Calculated properties

With GGA-PBEsol, we obtain for InGaAl2N4 (C2/m) (at 7.5 GPa) a V/N of 9 A^3/atom.
Calculations on ordered ZnSe$_{0.5}$Te$_{0.5}$ (P$\bar{4}$m2, #115) with mBEEF yield an E$_{form}$ of -0.6 eV/atom.
Calculations on CsTl$_2$InCl$_6$ (R3, #146) with HSE yield an E$_{form}$ of -1.4 eV/atom.
With evGW0@r2SCAN, we obtain for Ga4CO4 (I-4) a calculated E$_g$^dir of 4.071 eV.